Computed values

formula & method & result \\
\hline
cyclo[CH2CH2CH2CHCHCH] adsorbed on Mo/N-terminated β-Mo2N(001) & rev-vdW-DF2 & nearest surface Mo distance from adsorbate C 2.24 angstrom; nearest surface Mo distance from adsorbate H 2.03 angstrom; longest C–H bond in the adsorbed species 1.16 angstrom; max. C-C bond length (adsorbate) 1.53 angstrom \\
CHCHCHCHCH adsorbed on Mo(110) & rev-vdW-DF2 & nearest surface Mo distance from adsorbate C 2.16 angstrom; nearest surface Mo distance from adsorbate H 2.01 angstrom; d(C–H) in the adsorbate 1.16 angstrom; max. C-C bond length (adsorbate) 1.44 angstrom \\
Cp adsorbed on Si-terminated Mo3Si(110) & rev-vdW-DF2 & nearest surface Mo distance from adsorbate C 2.64 angstrom; nearest surface Si distance from adsorbate C 2.02 angstrom; max. C-C bond length (adsorbate) 1.48 angstrom \\
CN adsorbed on the (110) facet of tetragonal-phase MoSi$_2$ terminated by molybdenum and silicon & rev-vdW-DF2 & nearest surface Mo distance from adsorbate C 2.06 angstrom; nearest surface Si distance from adsorbate C 2.14 angstrom; nearest surface Mo distance from adsorbate N 2.17 angstrom; nearest surface Si distance from adsorbate N 2.19 angstrom; d(C–N) in the adsorbate 1.28 angstrom \\
CH$_3$* on Si-terminated Mo$_5$Si$_3$(110) & rev-vdW-DF2 & nearest surface Mo distance from adsorbate C 2.24 angstrom; nearest surface Mo distance from adsorbate H 2.05 angstrom; longest C–H bond in the adsorbed species 1.14 angstrom \\